{"compound": "Ag3 Cl5", "space_group": "C2/m, monoclinic", "method": "DFT-r2SCAN", "enthalpy of formation [eV atom⁻¹]": -0.57}
{"compound": "TaSn2PtSe8", "space_group": "Pm", "system": "sheet, 1 layer", "method": "SOGGA", "remark": "doubtful: it includes the strain energy of another functional's geometry", "enthalpy of formation [eV atom⁻¹]": -0.41}
{"compound": "B3 Ba3 Li1 N6 Sr1", "space_group": "R3̄m, rhombohedral", "method": "DFT-PBEsol", "enthalpy of formation [eV atom⁻¹]": -1.10}
{"compound": "Bi4 O11 Ta2", "space_group": "P1̄, triclinic", "method": "DFT-HSE06", "enthalpy of formation [eV atom⁻¹]": -1.93}
{"compound": "ordered WS₁.₅Te₀.₅", "space_group": "C2/m, monoclinic", "system": "two-dimensional structure, 1L", "method": "rev-vdW-DF2", "enthalpy of formation [eV atom⁻¹]": -0.64}
{"compound": "MgCu2Se2", "space_group": "R-3m", "method": "DFT-HSE06", "enthalpy of formation [eV atom⁻¹]": -0.69}
{"compound": "In1 Se3 Y1", "space_group": "P2₁/m, monoclinic", "method": "BEEF-vdW", "remark": "doubtful: it includes the strain energy of another functional's geometry", "enthalpy of formation [eV atom⁻¹]": -1.19}
{"compound": "Ag2 Al1 Y4 Zn1", "space_group": "R3̄m, rhombohedral", "method": "PET-OMat-S (machine-learned potential)", "enthalpy of formation [eV atom⁻¹]": -0.36}
{"compound": "Cd1 Mg1 S3 Zn1", "space_group": "Imm2, orthorhombic", "method": "MS2", "remark": "doubtful: it includes the strain energy of another functional's geometry", "enthalpy of formation [eV atom⁻¹]": -0.98}
{"compound": "Cu1 Rh5", "space_group": "C2/m, monoclinic", "method": "BEEF-vdW", "remark": "doubtful: it includes the strain energy of another functional's geometry", "enthalpy of formation [eV atom⁻¹]": 0.07}
{"compound": "Ru4 Sc1 Sn3", "space_group": "I4/mmm, tetragonal", "method": "SOGGA", "remark": "doubtful: it includes the strain energy of another functional's geometry", "enthalpy of formation [eV atom⁻¹]": -0.41}
{"compound": "Ba5 Ca1", "space_group": "P6̄2m, hexagonal", "method": "DFT-PBEsol", "enthalpy of formation [eV atom⁻¹]": 0.02}